Calculated properties

Task: estimate the HSE06 ΔSCF on r2SCAN geometries result for the zinc self-interstitial in IGZO in P2/m (Ga and Zn ordered in rows, charge +2, on the In site with 6 O at 2.17 to 2.23 Å, atom: In with 4 O at 2.05 to 2.12 Å, 3 Zn at 2.47 to 2.95 Å and 1 Ga at 2.95 Å, part of the defect) (remark: such values missed their lab check, which had only other elements; metastable, as the same atoms form a lower defect).
Answer: In 3d binding energy minus its site-averaged value in the defect-free lattice 1.33 eV